[r²SCAN-D4//ωB97X-D3(BJ)] the gas-phase dissociation FeCp(SiH3)(CO)2 → FeCp(CO)2 + SiH3 (remark: not checked against measurements; the double hybrid and the other functionals disagree): bond dissociation energy at 0 K = 2.51 eV
[HSE06 on r²SCAN+rVV10 geometries] free-standing ZrO₂ slab (parent phase: polar orthorhombic Pca21, orientation: (001), cation layers: 4), polar axis [001], coverage of 2 H₂O per 27 Å² on each face, with 1 H⁺ per 27 Å² shifted from the positive face to the negative face (remark: not checked against measurements; sensitive to the arrangement of H; the k-mesh can miss a band edge): ionisation energy (polarization's positive face) = 6.80 eV, ionisation energy (polarization's negative face) = 6.34 eV, electron affinity (polarization's positive face) = 1.28 eV, electron affinity (polarization's negative face) = 0.81 eV, calculated band gap (counting any surface states) = 5.52 eV
[scalar-relativistic r²SCAN] zinc–antimony neutral-atom pair in isolation, CM-frame energies, classical scattering off the repulsive wall of the lowest electronic state found (remark: not checked against measurements): momentum-transfer cross section (at 100 eV) = 4.43 Å², momentum-transfer cross section (at 300 eV) = 2.86 Å², momentum-transfer cross section (at 1000 eV) = 1.58 Å², momentum-transfer cross section (at 3000 eV) = 0.832 Å²
[RPBE] NH₂ on Ta-ended bare θ-TaN(0001), coverage 1.12 × 10¹⁴ cm⁻², molecular state (remark: the surface is metastable, as it has a lower form; at best metastable, as a reacted form is lower in r2SCAN+rVV10): shortest bond from adsorbate N to surface Ta = 2.18 Å
[r²SCAN+rVV10] clean TiN(100) surface after uptake of 2.8 H atoms/nm², 0.71 nm² supercell: mean Bader charge before the modification (surface Ti bonded to 1 H of the added atoms) = 1.84 e, mean Bader charge after the modification (surface Ti bonded to 1 H of the added atoms) = 1.91 e, mean length of the intact back bonds to N before the modification (surface Ti bonded to 1 H of the added atoms) = 2.092 Å, mean length of the intact back bonds to N after the modification (surface Ti bonded to 1 H of the added atoms) = 2.148 Å
[HSE06] HfZrO4 (Pc), La on Zr's site, polar orthorhombic phase, Hf and Zr in alternate (001) planes, charge 0, spin 1/2, about C1 symmetry, nucleus: Hf with 7 O at 2.02 to 2.27 Å, 4.02 Å from the atom with the most spin (remark: a lower, rearranged state exists; the isotropic part lacks core polarization): isotropic ¹⁷⁷Hf hyperfine coupling a = 16.1 MHz, axial ¹⁷⁷Hf hyperfine coupling b (A∥ = a + 2b) = 4.93 MHz
[transition-state theory on optB88-vdW//r²SCAN+rVV10] pristine Ru(0001), reaction [C4H7O]* + Hf(NMe2)4 → NMe2* + [C4H7O]Hf(NMe2)3* (Hf(NMe2)4 = tetrakis(dimethylamido)hafnium) at a full inhibitor layer of butanal (bound by butanal → C4H7O* + ½ H2; 3.8 per nm²), less one molecule per cell,, A = 1.57 nm², P = 10 Pa (remark: not checked against measurements; from a constrained structure, not a true saddle; with estimated vibrations): Arrhenius activation energy of the reaction from the adsorbed state (250 °C) = 0.61 eV, log10 of the rate constant of the reaction from the adsorbed state in s⁻¹ (250 °C) = 7.2, log10 of the reverse rate constant in s⁻¹ (250 °C) = -0.5, log10 of the forward rate per site in s⁻¹, ignoring the reverse reaction (250 °C) = -2.9
[LC-ωPBE-D3(BJ)/SMD//B3LYP-D4] aqueous HCl + Ge(OH)₃(OGeF₂(OH)) reaction that gives GeF₂Cl(OH) + Ge(OH)₄, un-ionized molecules at 1 M in pure water, without explicit solvation (remark: checked against only a few measurements): Gibbs energy of reaction at 25 °C = -21.1 kJ/mol
[PW6B95-D3(BJ)//ωB97X-D3(BJ)] gas-phase reaction MoOF4 + Si(OH)2(OSiH3)2 → Mo(OSi(OH)(OSiH3)2)(OH)F4, second reactant: a molecular model of a geminal silanol; surface modeled: silica (remark: not checked against measurements): activation enthalpy at 298 K (from separated reactants, singlet path) = 81.0 kJ/mol
[PBE0-D3(BJ)] the gas-phase reaction SiF3(NHEt) → SiF3(NH2) + C2H4: magnitude of the transition state's imaginary frequency = 2044 cm-1, C-H distance in the transition state (breaking bond) = 1.357 Å, N-C distance in the transition state (breaking bond) = 2.064 Å, N-H distance in the transition state (forming bond) = 1.400 Å
[HSE06 on r²SCAN+rVV10 cells] amorphous SiOₓ with x = 1.75 (remark: the glass is a bond-switching model): calculated gap with tail states = 5.78 eV
[PW6B95-D3(BJ)//ωB97X-D3(BJ)] gas-phase abstraction Cu(acac)2 + H → Cu(CH3C(O)CHC(CH2)O)(acac) + H2, acac: acetylacetonate (remark: the same calculation in ωB97M-V missed its lab check on activation energies): activation enthalpy at 298 K (from separated reactants, triplet path) = 19.0 kJ/mol
[optB88-vdW//rev-vdW-DF2] reaction AlH2(Cp)* → AlH2* + (Cp)* on Al/Co-terminated CoAl(110) (remark: this method puts whole depositions too far uphill): reaction energy (each species adsorbed separately) = 0.24 eV
[r²SCAN with spin–orbit coupling + Boltzmann transport with a constant mean free path] CaCu5-type SrCu₅, cell and coordinates from the r²SCAN meta-GGA (remark: the same calculation in r2SCAN missed its lab check; a component's sign depends on the scattering that is assumed): ordinary weak-field Hall coefficient at 295 K (negative if electron-like) (field along a) = -0.418 ×10⁻¹⁰ m³/C, ordinary weak-field Hall coefficient at 295 K (negative if electron-like) (field along c) = -2.79 ×10⁻¹⁰ m³/C, ordinary weak-field Hall coefficient at 295 K (negative if electron-like) (averaged over directions) = -1.21 ×10⁻¹⁰ m³/C
[r²SCAN+rVV10//rev-vdW-DF2] gaseous ZrF4 in the saturated vapor over solid ZrF4, framework structure, space group P42/m, 8 formula units per primitive cell (remark: the same calculation in rev-vdW-DF2 missed its lab check on differences between like compounds; melting and decomposition are ignored): mole fraction (at the temperature where the vapor pressure is 1 Torr) = 1
[PBEsol ΔSCF on HSE06 geometries] Al₀.₂₅Ga₀.₇₅N/GaN(0001) with the Al₀.₂₅Ga₀.₇₅N coherently strained to the substrate, mean line of the regular Ga atoms inside the Al0.25Ga0.75N in a stack (remark: one small model of the interface; the alloy is an ordered stand-in; includes this model's interface dipole): difference of the Ga 2p binding energy from that of gaseous GaCl3 (the solid's counted from the valence band maximum of GaN, and the gas's from the vacuum level) = -10.14 eV
[PBEsol (partly with r²SCAN force constants) + T-matrix and Boltzmann transport] zinc blende Ge₀.₅Si₀.₅, silicon-site magnesium, ordered model, q = -2, n_def = 1×10²⁰ cm⁻³, without phonon-carrier scattering (remark: the same calculation in r2SCAN missed its lab check on dopants that give free carriers; the change in the bonds probably reaches beyond the atoms calculated; the real, disordered material conducts heat much less well): lattice thermal conductivity at 300 K (free paths limited by boundaries to 20 nm) = 6.78 W/(m K), lattice thermal conductivity at 300 K (free paths limited by boundaries to 100 nm) = 13.2 W/(m K), lattice thermal conductivity at 300 K (free paths limited by boundaries to 1000 nm) = 23.1 W/(m K)
[HSE06] cubic BN, tantalum interstitial defect (remark: the guest may have taken a host atom's site): distance from the Ta atom to its nearest neighbour, N (charge +5) = 1.82 Å, distance from the Ta atom to its nearest neighbour, N (charge +4) = 1.83 Å, distance from the Ta atom to its nearest neighbour, N (charge +1) = 1.84 Å
[PBE0-D3(BJ)] the gas-phase reaction AlH2(CH3O) → AlH3 + HCHO: magnitude of the transition state's imaginary frequency = 356 cm-1, C-H distance in the transition state (breaking bond) = 2.299 Å, Al-O distance in the transition state (breaking bond) = 2.018 Å, Al-H distance in the transition state (forming bond) = 1.636 Å
[HISS] beta-Si₃N₄, silicon-site iridium, total spin moment of 1 μB in the 0 charge state and 2 μB in the -1 charge state (remark: the spin is unsure; such values missed their lab check): emission width at 0 K (electron capture at charge 0) = 0.56 eV, emission width at 0 K (hole capture at charge -1) = 0.56 eV
[r²SCAN] amorphous InGaZnO₄ cooled from the melt at 3 K/ps, O atom (bonded to 2 Ga and 1 Zn; 3.87 Å from the defect) at interstitial H (charge +1; as a hydroxyl; nearest metals Zn at 2.4 Å, Zn at 2.5 Å, In at 2.7 Å, Ga at 2.7 Å and Zn at 2.8 Å) (remark: not checked against measurements; a learned potential made the glass; includes a lasting rearrangement of the glass; without the cell's charged background, about 0.2 eV higher per unit of positive charge; with the core hole its sign may differ): initial-state O 1s binding-energy shift (relative to its element's mean in the defect-free film) = -0.07 eV, initial-state O 1s binding-energy shift (relative to the same atom without the defect) = -0.10 eV
[HSE06] Si dangling bond backed by two C and one N near the nitrided SiO₂/4H-SiC(112̄0) interface, 0.6 Å into the 4H-SiC from interface 1, total charge 0, reaction: Si-F + H2O → Si-OH + HF (remark: one path at one site in one model; an end point may not be fully relaxed; the path dips below its start; the reactants have a lower arrangement; not checked against measurements): reaction energy (final less initial state) = 0.76 eV
[r²SCAN] N6 Ta5 (P6₃/mcm, no. 193), copper hopping between interstitial positions (remark: not checked against measurements; the ideal crystal is unstable in this method): migration barrier (within the (001) plane) = 3.36 eV, upper bound on the migration barrier (in all three dimensions) = 8.86 eV, solution energy at the highest saddle (against bulk Cu) = 6.07 eV
[ωB97X-D3(BJ)] the reactant complex of the gas-phase oxidative addition Ru(CO)4 + CH3CH2I → Ru(C2H5)I(CO)4, singlet: entropy at 298 K and 1 bar relative to the separated reactants = -166.2 J/(mol K), total Hirshfeld charge on the first reactant's atoms = -0.18 e
[r²SCAN on HSE06 geometries] HfO2 (Pca21), C on O's site, charge +3, spin 1/2, on the O site with 4 Hf at a mean 2.18 Å, about C1 symmetry, nucleus: O with 1 C at 1.39 Å and 3 Hf at 2.18 to 2.32 Å, 1.39 Å from the atom with the most spin (remark: the electron may be partly the host's own; in a test radical the isotropic part was over 25% off the all-electron value): isotropic ¹⁷O hyperfine coupling a = -20.5 MHz, axial ¹⁷O hyperfine coupling b (A∥ = a + 2b) = -13.9 MHz
[RPBE + harmonic transition-state theory on rescaled r²SCAN geometries and vibrations] Rh (Fm3̄m, no. 225), fluorine hopping between interstitial positions, P_F₂ = 1 bar, hypothetical dilute solution with compound formation suppressed (remark: not checked against measurements): log10 of the permeability in atoms/(m s) (100 °C) = -31.5, log10 of the permeability in atoms/(m s) (400 °C) = -9.6, log10 of the permeability in atoms/(m s) (800 °C) = 0.6
[rev-vdW-DF2] the reaction MoO2(acac)2* + O* → MoO2(acac)* + CH3C(O)2CHC(CH3)O* on Mo(111), acac: acetylacetonate (remark: the saddle is only one stage's, and another may be higher; the barrier may be too low, as DFT didn't follow the whole path; DFT didn't follow the whole path): Mo-O distance in the transition state (breaking bond) = 3.27 Å, C-O distance in the transition state (forming bond) = 1.42 Å, magnitude of the transition state's imaginary frequency (rigid slab) = 94 cm-1, net Bader charge on the adsorbate in the transition state = -3.63 e, zero-point correction to the forward barrier = 0.06 eV
[r²SCAN + transition-state theory with r²SCAN vibrations] the Al adatom on Al/Hf-terminated CrB-type HfAl(001), ideal cut (remark: this method missed its lab check on pure metals' adatoms; uses lower magnetic states in which it wasn't relaxed; this ideal face wouldn't be stable in equilibrium): log10 of the defect's own diffusion coefficient in cm²/s at 300 °C (along [100]) = -6.7
[PBE0-D3(BJ)//ωB97X-D3(BJ)] ligand redistribution AlCl₃(g) + Zn(C₂H₅)₂(g) → Al(C₂H₅)Cl₂(g) + Zn(C₂H₅)Cl(g) (remark: not checked against measurements): reaction enthalpy at 298 K = -28.1 kJ/mol
[r²SCAN+rVV10] OSG (SiCOH) with a Si-CH₂-Si to Si-O-Si ratio of 1:3 (Si₃₂C₁₆O₄₈H₃₂ cell), reaction Si-C + H2O → Si-OH + H-C of one molecule with one Si-C bond, for one 1.86 Å Si–C bond selected for low transition-state energy, attacked Si coordinated by 3 O and 1 C, leaving C by 2 H and 2 Si, at 110°, 110° and 112° to the breaking bond (remark: this method missed its lab check on reaction energies; the glass is a bond-switching model): reaction energy (from the free gas and the empty glass, negative if favourable) = -0.93 eV
[r²SCAN] SiC (P63mc), 4H polytype, in tension along [2-1-13], other stresses relaxed: transverse strain (along [01-10], at 15% tensile strain) = -0.4 %, transverse strain (along [01-10], at 16.5% tensile strain) = -0.4 %, transverse strain (along [01-10], at 17.5% tensile strain) = -0.4 %, transverse strain (along [01-10], at 18.8% tensile strain) = -0.3 %, transverse strain (along [01-10], at 20% tensile strain) = -0.3 %
[harmonic transition-state theory on r²SCAN+rVV10//rev-vdW-DF2] the reaction CHNH2* → NH2* + CH* on Si-terminated Mo3Si(110) (remark: the same calculation in rev-vdW-DF2 missed its lab check on barriers): log10 of the forward rate constant in s⁻¹ (200 °C) = 3.5, log10 of the forward rate constant in s⁻¹ (300 °C) = 5.3, log10 of the forward rate constant in s⁻¹ (400 °C) = 6.6, log10 of the backward rate constant in s⁻¹ (300 °C, per site at unit coverages) = 0.4